amorphous Al2O3 with 7.2 F per nm², surface F atom (bonded to Al; 0.3 Å above the adsorbate-free surface's top heavy atom) beside intact adsorbed EtSH, coverage 0.90 per nm² by HSE06 ΔSCF on r2SCAN+rVV10 geometries (remark: its lab check passed, but had no case like this; one small patch, and a learned potential made the glass; the surface is metastable, as it has a lower form; a bond of the surface opens) → BE(F 1s) relative to E_vac of the surface prior to adsorption (single-line experimental calibration) 691.27 eV